DFT results

the gas-phase dissociation BEtCl2⁺ → BCl2 + C2H5⁺ | ωB97M-V//ωB97X-D3(BJ) (remark: not checked against measurements) | ΔE of dissociation at 0 K: 2.14 eV
unsupported 6-cation-layer ZrO2 (110) slab cleaved from the tetragonal P42/nmc phase, indexing cell: 3.6 × 3.6 × 5.2 Å, adsorbate: O (as peroxide), coverage per face: 2 O per 26 Å² cell | HSE06 on r²SCAN+rVV10 geometries (remark: not checked against measurements) | specific surface energy (mean of both faces, relative to the crystal and free O2 at 0 K): 2.0 J m⁻² | E_form from bulk monoclinic P21/c and free molecular O2 at 0 K: 641.1 meV per cation | bulk energy of the parent phase with respect to monoclinic P21/c bulk: 95.3 meV per cation | ΔE_rxn for bare film + O2 → surface peroxide, per O added (negative if exothermic): 0.164 eV | unsigned vacuum potential jump ΔV_vac between opposite faces: 0.01 eV | change in ionization potential relative to the bare film (from the bulk VBM, averaged over both surfaces): 0.35 eV
isolated system of one neutral phosphorus atom and one neutral gallium atom, pair energy minus the sum of the isolated-atom energies, lowest state found | scalar-relativistic ωB97M-V (remark: not checked against measurements) | E_int at R = 1.8 Å: -0.114 eV | E_int at R = 2 Å: -1.588 eV
isolated system of one neutral nickel atom and one neutral tin atom, pair energy minus the sum of the isolated-atom energies, lowest state found | scalar-relativistic r²SCAN (remark: not checked against measurements) | E_int at R = 1.3 Å: 37.71 eV | E_int at R = 1.4 Å: 23.18 eV | E_int at R = 1.5 Å: 13.81 eV | E_int at R = 1.6 Å: 7.533 eV | E_int at R = 1.8 Å: 0.950 eV | E_int at R = 2 Å: -1.573 eV
Si, Mo substitutional (MoSi), total spin moment of 2 μB in the 0 charge state and 1 μB in the -1 charge state | HISS (remark: one charge would lose its carrier to a band; such values missed their lab check) | Franck–Condon shift d_FC in charge state 0, from the geometry of charge state -1: 0.06 eV | Huang–Rhys factor for lattice relaxation after the charge-state change -1 → 0, evaluated in charge state 0: 1.8 | ħΩ (charge 0, 0/-1 configuration coordinate): 36 meV | Franck–Condon shift d_FC in charge state -1, from the geometry of charge state 0: 0.06 eV | Huang–Rhys factor for lattice relaxation after the charge-state change 0 → -1, evaluated in charge state -1: 1.7 | ħΩ (charge -1, 0/-1 configuration coordinate): 37 meV
perovskite modification of PbTiO3, (001) epilayer with -2% biaxial strain, sp. gr. P4mm, pseudocubic a ≤ b | PBEsol on r²SCAN+rVV10 geometries (remark: not checked against measurements) | mean Z*_aa(O): -3.30 e | ⟨Z*_bb⟩ of O: -3.30 e | average Born effective charge of O along the c axis: -2.93 e
MeCHO adsorbed on bare θ-TaN(0001), ending in Ta, not dissociated, surface concentration 1.12E14 cm-2 | r²SCAN+rVV10 (remark: the surface is metastable, as it has a lower form) | net atoms-in-molecules (Bader) charge on the adsorbate: -1.16 e | work function change upon adsorption: -0.71 eV
intact N2 molecule in the interstitial space of amorphous In–Ga–Zn oxide (In/Ga/Zn = 2/3/1), vs. gas-phase N2, Fermi level set to the CB edge | HISS (remark: a learned potential made the glass; not checked against measurements; without dispersion) | formation energy SD over void-adjacent sites (net charge 0): 0.50 eV
In-Ga-Zn oxide (amorphous, 4:1:1 metal atomic ratio), In atom (bonded to 6 O; 2.97 Å from the defect) at interstitial H (charge -1; as H on metal; nearest metals In at 1.9 Å, In at 2.0 Å, Ga at 2.8 Å, In at 3.0 Å and In at 3.1 Å) | LAK on r²SCAN geometries (remark: such values missed their lab check, which had only other elements; a learned potential made the glass; usually not the lowest form at this charge) | nuclear quadrupole interaction constant C_Q(¹¹⁵In): -175 MHz
gaseous AsF2Cl, name: chlorodifluoroarsine | ωB97X-D3(BJ) | E_ZPE: 0.162 eV
dissociation of adsorbed Al(N(CH3)2)3 into adsorbed Al(N(CH3)2)2 and N(CH3)2 on Al/Ni-terminated NiAl(110) | harmonic transition-state theory on optB88-vdW//rev-vdW-DF2 (remark: the same calculation in rev-vdW-DF2 missed its lab check on barriers) | log10 k_f(200 °C) in s⁻¹: 5.8 | log10 k_f(300 °C) in s⁻¹: 7.1 | log10 k_f(400 °C) in s⁻¹: 8.0 | lg(k_rev/s⁻¹) at 300 °C, site-normalised, unit coverages: 10.6 | log10 of the reactive sticking coefficient at 300 °C: 0.0
single Ga_Al defect 1.1 Å beneath the Al-terminated Al3Ta(110) surface | rev-vdW-DF2 (remark: this method missed its lab check on pure metals) | Ga-on-Al defect formation energy E_f (chemical potentials: gas-phase GaH3 − 3/2 H2 for Ga, elemental solid for Al): -1.44 eV | E_seg (vs. equivalent site 4.0 Å deep, negative when this site is preferred): 0.00 eV
CHCHO* dissociation to C2H2* + O* at the (111) surface of nickel | harmonic transition-state theory on optB88-vdW//rev-vdW-DF2 (remark: the same calculation in rev-vdW-DF2 missed its lab check on barriers) | log10 k_f(200 °C) in s⁻¹: 2.1 | log10 k_f(300 °C) in s⁻¹: 3.9 | log10 k_f(400 °C) in s⁻¹: 5.2 | lg(k_rev/s⁻¹) at 300 °C, site-normalised, unit coverages: -1.6
hydroxylated m-HfO2(001) slab with 7.6 bridge-bonded OH per nm² of surface, N atom (in C6H16HfN2; bonded to 2 C and Hf, and to Hf of the surface) of the adsorbed product of the step O-H* + O-Hf(NEtMe)3* → (O)2Hf(NEtMe)2* + HNEtMe (earlier: Hf(NEtMe)4 binds at O-H and loses NEtMe as HNEtMe), θ = 0.95 nm⁻² | r²SCAN+rVV10 (remark: the product may have lower forms) | shortest N–C bond: 1.46 angstrom | maximum N–C bond length: 1.49 angstrom | N-Hf bond distance: 2.22 angstrom | length of the N-Hf bond to the substrate: 2.35 angstrom | height z (z = 0 at the top heavy atom of the adsorbate-free surface): 1.2 angstrom
reactant complex of the gas-phase ligand exchange Rh(C2H4)2(acac) + Al(CH3)3 → Rh(C2H4)2(CH3) + Al(acac)(CH3)2, singlet; acac: acetylacetonate | ωB97M-V//ωB97X-D3(BJ) (remark: not checked against measurements) | enthalpy minus the summed enthalpies of the isolated reactants, all at 298 K: -70.0 kJ/mol
the gas-phase reaction EtCpH → EtCp + H, EtCpH: 1-ethylcyclopentadiene | RPBE//PBE0-D3(BJ) (remark: not checked against measurements) | reaction enthalpy at 298 K: 310.8 kJ/mol